According to HSE06 on r2SCAN geometries, an O atom (bonded to 3 In; to 4 In without the defect; 3.60 Å from the defect) at interstitial H (charge -1; as a hydroxyl; nearest metals In at 2.6 Å, In at 2.7 Å, In at 2.7 Å, In at 2.8 Å and In at 2.9 Å) in amorphous-phase In2O3 (remark: such values missed their lab check; a learned potential made the glass; it may ionize in a larger cell; metals trap two of the electrons, and in HSE06 such forms are almost never as stable as charge +1; includes a lasting rearrangement of the glass) has a quadrupole coupling C_Q of ¹⁷O of -5.13 MHz.
At the HSE06 hybrid DFT level, a substitutional Zr impurity at the Mg site (Zr_Mg) in magnesium oxide (MgO) (charge +1, spin 1/2, about D4h symmetry) shows a net spin on all the Mg atoms of 0.05 electrons, a net spin on all the O atoms of 0.26 electrons and a net spin on all the Zr atoms of 0.69 electrons.
According to r2SCAN+rVV10, the (10-10) 180° domain boundary of R3c LiTaO3 (the X wall) (remark: not checked against measurements; the cell's two walls differ) has a field that removes the barrier for the whole wall to move at 0 K of 2.9 MV/cm.
At the r2SCAN meta-GGA level, an O atom (bonded to 1 In and 2 Ga; 3.64 Å from the defect) at interstitial H (charge -1; as a hydroxyl; nearest metals Ga at 2.4 Å, Ga at 2.4 Å, Ga at 2.5 Å, In at 2.6 Å and Ga at 2.8 Å) in amorphous multicomponent oxide with In, Ga and Zn cations in a mole ratio of 1:4:1 (remark: such values missed their lab check; a learned potential made the glass; metals trap two of the electrons, and in HSE06 such forms are almost never as stable as charge +1; includes a lasting rearrangement of the glass) shows a quadrupole coupling C_Q of ¹⁷O of 5.81 MHz and a field-gradient asymmetry η of 0.46.
According to binary-encounter-Bethe (BEB) theory on G0W0 levels//ωB97X-D3(BJ), gaseous SnF4(PH3) (name: tetrafluoro(phosphine)tin) (remark: this method missed its lab check) has a peak total electron-impact ionization cross section of 11.9 Å².
At the r2SCAN+rVV10//rev-vdW-DF2 level, the cyclo[C(CH2CH3)(SiCl3)CHCHCHCH]* → cyclo[C(CH2CH3)(SiCl2)CHCHCHCH]* + Cl* step on NiSi(010) (mixed Ni/Si termination, axes b < a < c) (remark: not checked against measurements) shows a reaction energy (each species adsorbed separately) of -1.31 eV.
According to rev-vdW-DF2, the reaction Si3H8* → SiH3SiH2* + SiH3* on Si-terminated C54-TiSi2(111) precovered with 1.7 C6H6 per nm² (1.82 nm² cell) (remark: this method missed its lab check on clean surfaces' barriers) has a reverse activation barrier from the separately adsorbed products of 1.18 eV and an energy of the transition state relative to the gas-phase reactant of -0.05 eV.
At the r2SCAN-D4//ωB97X-D3(BJ) level, Sn(CH3)4 + HCl → Sn(CH3)3Cl + CH4 (gas-phase protonolysis) (remark: the same calculation in ωB97M-V missed its lab check on activation energies) shows an activation enthalpy at 298 K (from separated reactants, singlet path) of 62.4 kJ/mol.
According to r2SCAN+rVV10, the ligand transfer F* + B(CH3)3 → CH3* + BF(CH3)2, which hands CH3 to the added Zr atom (originally bonded to 6 F) on β-ZrF4(100) slab with one ZrF4 unit added (1.54 nm² slab cell) has a zero-point correction to the activation barrier (from the adsorbed state) of 0.01 eV, a zero-point correction to the transition-state energy (relative to the separated reactants) of 0.07 eV, a zero-point correction to the adsorption energy before reaction of 0.05 eV and a zero-point correction to the reaction energy (from the separated reactants to the separated products) of -0.03 eV.
At the HISS level, a zirconium–oxygen divacancy (V_Zr–V_O) in HZO (HfZrO4) (space group Pc) (O site, 1 Hf + 2 Zr neighbours at a mean 2.11 Å, net moment 1 μB at charge +1 and 0 μB at charge 0, metastable form at charge +1) (remark: the host also self-traps holes; such values missed their lab check) shows a vertical emission energy if radiative (hole capture at charge 0) of 0.06 eV and a vertical photoionization energy (hole release from charge +1) of 3.03 eV.
At the PBEsol at r2SCAN's lattice level, the N-Ga pair (N_O–Ga_Al) in sapphire (alumina) (charge +2, C1 symmetry, atom: the defect's N, with 1 O and 3 Al as neighbours) shows a single-atom (Einstein) wavenumber (stiffest axis, with all other atoms held) of 697 cm-1.
According to r2SCAN+rVV10//rev-vdW-DF2, the reaction RuO4* → RuO3* + O* on Ru/Si-terminated CsCl-type RuSi(110) precovered with 7.2 CH3 per nm² (0.97 nm² cell) (remark: the same calculation in rev-vdW-DF2 missed its lab check on clean surfaces' barriers; the surface itself rearranges; an adsorbed state may be short-lived; no saddle, and the path may rise further) has an energy of the proposed path's top above the adsorbed reactant of 0.32 eV.
According to rev-vdW-DF2, Rh(Me-amd)(CO)2 adsorbed on Rh(111) precovered with 11.4 Al per nm² (1.57 nm² cell, Me-amd: N,N'-dimethylacetamidinate) (remark: the surface itself rearranges; the layer rearranges into a higher form than its reference, and a lower one may exist; an adsorbed state may be short-lived; it may split as it lands; the layer has a lower arrangement that the search missed; the search may have missed a lower arrangement of the layer) has a longest Rh-C bond length within the adsorbate of 1.90 Å and a C-O bond length within the adsorbate of 1.16 Å.
At the DD-r2SCAN level, the Y-Hf pair (Y_La–Hf_La) in A-lanthanum oxide (ground-state structure at each charge state q) (remark: its two charges lie on unlike sites or axes; not checked against measurements) shows a transition level above valence band (+1/0) of 5.39 eV, a pressure coefficient of the transition level's height above the valence band (+1/0) of 28 meV/GPa and a pressure coefficient of the transition level's depth below the conduction band (+1/0) of -25 meV/GPa.
At the B3LYP-D4/C-PCM level, the second intermediate in the aqueous oxidation of the Si-Sb bond of SiH2(OH)-SbH2 (a cluster model of antimony-doped silicon) by H2O2 with NH3 (3 further explicit waters, etchant at 1 mol/L, its parts already together, multistep oxidation; at this point: with the bond broken and a new group on the center) shows a Si-Sb distance (bond to the leaving group) of 4.213 Å.
At the rev-vdW-DF2 level, the band of the Zn-C stretch of CH2 bonded to C and Zn (one mode per cell) at the reacting site after the step ZnEt2 → ZnEt* + Et* on Ru(0001), with a quarter layer of O in hcp hollows (2×2) (1.0 nm² cell) (remark: such values missed their lab check in r2SCAN+rVV10; the product may have lower forms) shows a harmonic wavenumber of 509 cm-1.